First-principles data

Task: estimate the r2SCAN+rVV10 result for Zn(0001) (P6$_3$/mmc) grown on Bi$_2$Ir$_2$O$_7$(111) (Fd$\bar{3}$m).
Answer: work per unit area to separate the interface into two free surfaces 1.71 J/m2, shortest film–substrate distance 2.01 Å and interfacial contact potential 0.576 eV

Q: What does r2SCAN+rVV10 give for TiSe$_2$(0001) (P$\bar{3}$m1) grown on Cs$_2$TeCl$_6$(111) (Fm$\bar{3}$m) (remark: this method failed a lab check: work of separation)?
A: The work per unit area to separate the interface into two free surfaces is 0.222 J/m2.

Q: What does r2SCAN+rVV10 give for AgGaSe$_2$(101) (I$\bar{4}$2d) grown on TlSe(100) (I4/mcm)?
A: The work per unit area to separate the interface into two free surfaces is 0.458 J/m2, the shortest film–substrate distance is 2.41 Å and the interface dipole Δ is -0.343 eV.

Task: estimate the r2SCAN+rVV10 result for TaCoTe$_4$ in bilayer form (remark: this method failed a lab check: work of separation).
Answer: energy per unit area required to separate the layers 0.357 J/m2

Task: estimate the r2SCAN+rVV10 result for MgH$_2$(110) (P4$_2$/mnm) grown on InGaAs$_2$(100) (P$\bar{4}$m2) [zincblende (110)].
Answer: work per unit area to separate the interface into two free surfaces 0.526 J/m2, shortest film–substrate distance 1.63 Å and interface dipole Δ -0.167 eV

Q: What does r2SCAN+rVV10 give for Bi(0001) (R$\bar{3}$m) grown on GeSe(100) (Pnma) (remark: this method failed a lab check: work of separation)?
A: The work per unit area to separate the interface into two free surfaces is 0.392 J/m2.

Q: What does r2SCAN+rVV10 give for TiAl(110) (P4/mmm) grown on TiNiSn(110) (F$\bar{4}$3m) (remark: this method failed a lab check: work of separation)?
A: The work per unit area to separate the interface into two free surfaces is 2.99 J/m2.

Q: What does r2SCAN+rVV10 give for NdTe(100) (Fm$\bar{3}$m) grown on TiN(100) (Fm$\bar{3}$m)?
A: The work per unit area to separate the interface into two free surfaces is 0.805 J/m2, the shortest film–substrate distance is 2.52 Å and the interfacial contact potential is 0.270 eV.

Q: What does r2SCAN+rVV10 give for R-3m TlSbTe2(10-14) on Pm-3m BaSnO3(100)?
A: The work per unit area to separate the interface into two free surfaces is 0.722 J/m2, the shortest film–substrate distance is 2.16 Å and the interface dipole Δ is 0.106 eV.

Task: estimate the r2SCAN+rVV10 result for Hf(10$\bar{1}$0) (P6$_3$/mmc) grown on GdSb(100) (Fm$\bar{3}$m).
Answer: work per unit area to separate the interface into two free surfaces 2.19 J/m2, shortest film–substrate distance 2.83 Å and interfacial contact potential -0.102 eV

Task: estimate the r2SCAN+rVV10 result for Pt(110) (Fm$\bar{3}$m) grown on CuAu$_3$(110) (Pm$\bar{3}$m), lattice match 3.
Answer: work per unit area to separate the interface into two free surfaces 4.09 J/m2, shortest film–substrate distance 2.62 Å and interfacial contact potential 0.675 eV

Task: estimate the r2SCAN+rVV10 result for Nb$_3$B$_2$(100) (P4/mbm) grown on Ca$_3$SnO(110) (Pm$\bar{3}$m) (remark: this method failed a lab check: work of separation).
Answer: work per unit area to separate the interface into two free surfaces 1.81 J/m2

Task: estimate the r2SCAN+rVV10 result for SnTe(111) (Fm$\bar{3}$m) grown on Si$_3$N$_4$(10$\bar{1}$0) (P6$_3$/m).
Answer: work per unit area to separate the interface into two free surfaces 1.47 J/m2, shortest film–substrate distance 2.11 Å and interface dipole Δ -0.951 eV

Task: estimate the r2SCAN+rVV10 result for ZrNi$_3$(10$\bar{1}$0) (P6$_3$/mmc) grown on Bi$_2$Se$_3$(0001) (R$\bar{3}$m) (remark: this method failed a lab check: work of separation).
Answer: work per unit area to separate the interface into two free surfaces 1.82 J/m2

Q: What does r2SCAN+rVV10 give for Li(111) (Im$\bar{3}$m) grown on TiGe$_2$(001) (Fddd), lattice match 2?
A: The work per unit area to separate the interface into two free surfaces is 1.89 J/m2, the shortest film–substrate distance is 2.53 Å and the interfacial contact potential is -0.973 eV.

Q: What does r2SCAN+rVV10 give for PdCoO$_2$(01$\bar{1}$2) (R$\bar{3}$m) grown on Hf$_2$Ge(211) (I4/mcm)?
A: The work per unit area to separate the interface into two free surfaces is 3.55 J/m2, the shortest film–substrate distance is 2.03 Å and the interfacial contact potential is 0.741 eV.

Q: What does r2SCAN+rVV10 give for the Al-terminated 312 MAX-type Ti$_3$AlC$_2$(0001)–Cd(0001) interface?
A: The reversible work per unit area to separate the interface into two free surfaces is 1.51 J/m2, the work of adhesion W$_{ad}$ (at most 2γ_metal) is 0.919 J/m2, the angle of contact is 0 ° and the equilibrium interfacial distance d$_0$ is 2.48 Å.

Q: What does r2SCAN+rVV10 give for I41/amd Sn(100) on P63/mmc Lu(0001), fit 2?
A: The work per unit area to separate the interface into two free surfaces is 2.61 J/m2, the shortest film–substrate distance is 2.97 Å and the interfacial contact potential is 0.479 eV.

Q: What does r2SCAN+rVV10 give for ErAs(100) (Fm$\bar{3}$m) grown on Ti$_8$C$_5$(01$\bar{1}$2) (R$\bar{3}$m)?
A: The work per unit area to separate the interface into two free surfaces is 1.81 J/m2, the shortest film–substrate distance is 2.50 Å and the interfacial contact potential is 0.410 eV.

Task: estimate the r2SCAN+rVV10 result for MoB$_2$(10$\bar{1}$4) (R$\bar{3}$m) grown on YSi$_2$(001) (I4$_1$/amd).
Answer: work per unit area to separate the interface into two free surfaces 2.35 J/m2, shortest film–substrate distance 2.00 Å and interfacial contact potential 0.366 eV

Task: estimate the r2SCAN+rVV10 result for GeSb$_2$Te$_4$(0001) (R$\bar{3}$m) grown on In$_2$Ge$_2$O$_7$(010) (C2/m).
Answer: work per unit area to separate the interface into two free surfaces 0.516 J/m2, shortest film–substrate distance 2.89 Å and interface dipole Δ -0.778 eV

Task: estimate the r2SCAN+rVV10 result for Pnnm FeSe2(001) on Fdd2 Au2O3(010).
Answer: work per unit area to separate the interface into two free surfaces 1.75 J/m2, shortest film–substrate distance 1.89 Å and interface dipole Δ -1.51 eV

Q: What does r2SCAN+rVV10 give for hexagonal Si3N4(10-10)/rhombohedral RbLaS2(0001)?
A: The work per unit area to separate the interface into two free surfaces is 0.471 J/m2, the shortest film–substrate distance is 2.78 Å and the interface dipole Δ is 3.05 eV.

Q: What does r2SCAN+rVV10 give for Pt(111) (Fm$\bar{3}$m) grown on Cs$_2$ZrCl$_6$(111) (Fm$\bar{3}$m) (remark: this method failed a lab check: work of separation)?
A: The work per unit area to separate the interface into two free surfaces is 0.462 J/m2.